First-principles data

At the r2SCAN on r2SCAN+rVV10 geometries level, the reaction Ga-O + H2 → Ga-H + H-O of one molecule with one Ga-O bond in Ga₂O₃ with an amorphous structure (one representative bond, d(Ga–O) = 1.84 Å, forming ∠Ga–O–Ga = 99° and 129°, attacked Ga bound to 5 O, leaving O to 3 Ga) (remark: the same calculation in r2SCAN+rVV10 missed its lab check on reaction energies; a learned potential made the glass; the search is unsure in glasses with a metal; reducing the cations instead may be far more favourable; the attacked bond doesn't fully break) shows an energy of the product minus that of the free molecule plus the empty glass of 1.07 eV.